Calculated properties

Si/a-LaNbO$_{4}$ interface
functional: r2SCAN
remark: a learned potential made the glass; this method failed its lab check
gate insulator density ρ$_{ins}$: 5.164 g/cm^3
optical dielectric constant of the insulator: 4.076

4H-SiC/a-Sr$_{0.7}$Sc$_{0.3}$O$_{1.15}$ interface
functional: r2SCAN
remark: a learned potential made the glass
gate insulator density ρ$_{ins}$: 4.094 g/cm^3
optical dielectric constant of the insulator: 3.375

Ge/a-Ca$_{0.9}$Sc$_{0.1}$O$_{1.05}$ interface
functional: r2SCAN
remark: a learned potential made the glass; this method failed its lab check
gate insulator density ρ$_{ins}$: 3.019 g/cm^3
optical dielectric constant of the insulator: 3.414

Si$_{3}$Ge/a-Al$_{2}$O$_{3}$ interface
functional: r2SCAN
remark: a learned potential made the glass; this method failed its lab check
gate insulator density ρ$_{ins}$: 3.015 g/cm^3
optical dielectric constant of the insulator: 2.713

InAs/a-AlN interface
functional: r2SCAN
remark: a learned potential made the glass; this method failed its lab check
gate insulator density ρ$_{ins}$: 2.978 g/cm^3
optical dielectric constant of the insulator: 4.407

Si$_{3}$Ge/a-Al$_{0.8}$Si$_{0.2}$O$_{1.6}$ interface
functional: r2SCAN
remark: a learned potential made the glass; this method failed its lab check
gate insulator density ρ$_{ins}$: 2.727 g/cm^3
optical dielectric constant of the insulator: 2.516

amorphous Sr0.9Nb0.1O1.15 on GaP
functional: r2SCAN
remark: a learned potential made the glass; this method failed its lab check
gate insulator density ρ$_{ins}$: 4.335 g/cm^3
optical dielectric constant of the insulator: 3.339

amorphous Ti0.7Ta0.3O1.56N0.39 on GaN
functional: r2SCAN
remark: a learned potential made the glass
gate insulator density ρ$_{ins}$: 4.847 g/cm^3
optical dielectric constant of the insulator: 5.199

amorphous Al0.7Ta0.3O1.54N0.17 on GaN
functional: r2SCAN
remark: a learned potential made the glass
gate insulator density ρ$_{ins}$: 4.768 g/cm^3
optical dielectric constant of the insulator: 3.264

Si/a-Sc$_{0.8}$Si$_{0.2}$O$_{1.6}$ interface
functional: r2SCAN
remark: a learned potential made the glass; this method failed its lab check
gate insulator density ρ$_{ins}$: 3.435 g/cm^3
optical dielectric constant of the insulator: 3.733

3C-SiC/a-AlO$_{1.29}$N$_{0.14}$ interface
functional: r2SCAN
remark: a learned potential made the glass; this method failed its lab check
gate insulator density ρ$_{ins}$: 3.122 g/cm^3
optical dielectric constant of the insulator: 2.936

4H-SiC/a-Al$_{0.8}$Sm$_{0.2}$O$_{1.5}$ interface
functional: r2SCAN
remark: a learned potential made the glass
gate insulator density ρ$_{ins}$: 4.038 g/cm^3
optical dielectric constant of the insulator: 2.965

amorphous Ti0.7Mg0.3O1.7 on 4H-SiC
functional: r2SCAN
remark: a learned potential made the glass
gate insulator density ρ$_{ins}$: 3.322 g/cm^3
optical dielectric constant of the insulator: 4.204

WS$_{2}$ monolayer/a-Sc$_{0.9}$Lu$_{0.1}$O$_{1.5}$ interface
functional: r2SCAN
remark: a learned potential made the glass; this method failed its lab check
gate insulator density ρ$_{ins}$: 4.330 g/cm^3
optical dielectric constant of the insulator: 4.154

4H-SiC/a-Al$_{0.8}$La$_{0.2}$O$_{1.5}$ interface
functional: r2SCAN
remark: a learned potential made the glass
gate insulator density ρ$_{ins}$: 3.713 g/cm^3
optical dielectric constant of the insulator: 2.930

Ga$_{2}$AsP/a-Al$_{0.8}$Ta$_{0.2}$O$_{1.7}$ interface
functional: r2SCAN
remark: a learned potential made the glass; this method failed its lab check
gate insulator density ρ$_{ins}$: 4.182 g/cm^3
optical dielectric constant of the insulator: 2.951

GaP/a-Ti$_{0.8}$Nd$_{0.2}$O$_{1.9}$ interface
functional: r2SCAN
remark: a learned potential made the glass; this method failed its lab check
gate insulator density ρ$_{ins}$: 4.117 g/cm^3
optical dielectric constant of the insulator: 4.472

4H-SiC/a-AlNbO$_{4}$ interface
functional: r2SCAN
remark: a learned potential made the glass
gate insulator density ρ$_{ins}$: 3.511 g/cm^3
optical dielectric constant of the insulator: 3.348

GaN/a-Al$_{0.5}$Ca$_{0.5}$O$_{0.76}$N$_{0.33}$ interface
functional: r2SCAN
remark: a learned potential made the glass
gate insulator density ρ$_{ins}$: 2.914 g/cm^3
optical dielectric constant of the insulator: 3.433

GaN/a-Al$_{0.8}$Si$_{0.2}$O$_{1.37}$N$_{0.15}$ interface
functional: r2SCAN
remark: a learned potential made the glass
gate insulator density ρ$_{ins}$: 2.799 g/cm^3
optical dielectric constant of the insulator: 2.702

MoS$_{2}$ monolayer/a-Al$_{0.9}$Nb$_{0.1}$O$_{1.6}$ interface
functional: r2SCAN
remark: a learned potential made the glass; this method failed its lab check
gate insulator density ρ$_{ins}$: 3.175 g/cm^3
optical dielectric constant of the insulator: 2.882

4H-SiC/a-Sc$_{0.9}$Ba$_{0.1}$O$_{1.45}$ interface
functional: r2SCAN
remark: a learned potential made the glass
gate insulator density ρ$_{ins}$: 3.910 g/cm^3
optical dielectric constant of the insulator: 4.057

Si/a-Ti$_{0.8}$Y$_{0.2}$O$_{1.9}$ interface
functional: r2SCAN
remark: a learned potential made the glass; this method failed its lab check
gate insulator density ρ$_{ins}$: 3.843 g/cm^3
optical dielectric constant of the insulator: 4.634

MoSe$_{2}$ monolayer/a-Al$_{0.8}$Hf$_{0.2}$O$_{1.6}$ interface
functional: r2SCAN
remark: a learned potential made the glass; this method failed its lab check
gate insulator density ρ$_{ins}$: 4.668 g/cm^3
optical dielectric constant of the insulator: 3.088